{"formula": "CdHg4S3Te2", "sg": "Cm", "xc": "Stillinger-Weber (force field)", "GH [GPa]": 19.49, "Young's modulus (Voigt–Reuss–Hill average) [GPa]": 52.34, "highest Gamma-point phonon wavenumber of the calculated cell [cm⁻¹]": 341.3, "Poisson's ratio νH in the Hill approximation": 0.343, "polycrystalline longitudinal sound velocity [km/s]": 3.308, "transverse sound velocity vt of the polycrystalline aggregate [km/s]": 1.617}
{"formula": "Cd4MgS2Se3", "sg": "R3m, rhombohedral", "xc": "PET-OMAD-S+D3(BJ) (machine-learned potential)", "bulk modulus K [GPa]": 58}
{"formula": "NiPdTe4", "sg": "P2/m, monoclinic", "case": "[001], [010] shear strain component = +4.5%", "xc": "rSCAN", "density of electronic states g(E) within roughly 0.2 eV on either side of the Fermi level [states/eV per atom]": 0.462}
{"formula": "ordered Mg0.8Zn0.2O", "sg": "R-3m, rhombohedral", "xc": "MS0", "remark": "doubtful: it includes the strain energy of another functional's geometry", "formation enthalpy [eV/atom]": -2.61}